With HSE06@PBE, we obtain for a beta-SiC(110) slab (H-capped slab of thickness 10.9 Å) a calculated energy band gap of 2.8 eV. As measured, bulk SiC (3C, F-43m) has a band gap of 2.39 eV.
With PBE0@PBE, we obtain for a 2D slab of Mo1 S1 Te1 (space group Cm) (layer count 2) a calculated energy band gap of 2.1 eV.